Simulation summary

Within DFT (r2SCAN), a Ga substitutional on Sn in a sheet of SnZrSe$_4$ (x_Ga = 16.7%) is found to have a height between the outermost atoms of 3.542 Å and a change in area per atom of -0.856 %. Within DFT (r2SCAN), the neutral Cl vacancy in a sheet of CuC$_4$N$_2$H$_4$Cl$_2$ (26-atom simulation cell) is found to have a height between the outermost atoms of 4.137 Å, a mean outward shift of the defect site's first shell of neighbours of 0.279 Å and a largest shift of a host atom of 1.091 Å.